First-principles data

## Sn2Mn3V3 in Amm2
SevenNet-l3i5 (machine-learned potential) results
remark: without LO-TO splitting
maximum zone-center phonon frequency (no LO-TO splitting): 297 cm⁻¹